Simulation summary

Within HSE, monoclinic Ag₄TeSe₂S₃ [#12] (remark: doubtful: it includes the strain energy of another functional's geometry) is found to have an energy of mixing from Ag4TeSe5 and Ag4TeS5 in the I4/m structure of 7.142 meV/atom.